{"compound": "Al2Cu", "space_group": "No. 12", "system": "(001) slab, 13.5 Å film", "method": "GGA-PBEsol", "work function [eV]": 4.39}
{"compound": "Si2CGe", "space_group": "No. 156", "method": "GGA-PBEsol", "density of states within about 0.4 eV of the Fermi level [states/eV per atom]": 0.238}